DFT results

BaGaH$_{5}$ (space group No. 31)
functional: r²SCAN
energy to give off H2: 0.02 eV per molecule
mass that the first step gives off as H2: 1.43 %

NaLaMgH$_{6}$ (space group No. 143)
functional: r²SCAN
remark: the crystal is unstable
energy to give off H2: 0.74 eV per molecule

Na$_{3}$BeH$_{5}$ (space group No. 140)
functional: r2SCAN+rVV10
remark: the crystal is unstable
energy to give off H2: 0.98 eV per molecule

δ-niobium dihydride
functional: r²SCAN
energy to give off H2: 0.50 eV per molecule
mass that the first step gives off as H2: 1.06 %

K2LiMnH6 (space group P-3m1)
functional: r²SCAN
energy to give off H2: 0.54 eV per molecule
mass that the first step gives off as H2: 2.07 %

Li2MnH4 (space group Cmmm)
functional: r²SCAN
remark: the crystal is unstable
energy to give off H2: -0.21 eV per molecule

cotunnite-type strontium hydride
functional: r²SCAN
energy to give off H2: 1.98 eV per molecule
mass that the first step gives off as H2: 2.25 %

SrMgH$_{4}$ (space group No. 36)
functional: r²SCAN
energy to give off H2: 0.94 eV per molecule
mass that the first step gives off as H2: 1.74 %

BaAlH$_{5}$ (space group No. 33)
functional: r²SCAN
energy to give off H2: 0.57 eV per molecule
mass that the first step gives off as H2: 0.89 %

NaGaH3 (space group P21/c)
functional: r²SCAN
remark: the crystal is unstable
energy to give off H2: 0.04 eV per molecule

K3Ir2H9 (space group P63/mmc)
functional: r²SCAN
energy to give off H2: 0.65 eV per molecule
mass that the first step gives off as H2: 0.59 %

K2MgH4 (space group I4/mmm)
functional: r²SCAN
energy to give off H2: 1.23 eV per molecule
mass that the first step gives off as H2: 3.78 %